DFT results

glassy InGaZnO4, Ga atom (bonded to 4 O; 3.77 Å from the defect) at interstitial H (charge -1; as H on metal; nearest metals Zn at 1.6 Å, In at 2.0 Å, Zn at 2.5 Å, Zn at 2.5 Å and Ga at 3.0 Å); DFT-r2SCAN (remark: such values missed their lab check; a learned potential made the glass; usually not the lowest form at this charge); quadrupole coupling C_Q of ⁷¹Ga: 19.3 MHz; field-gradient asymmetry η: 0.82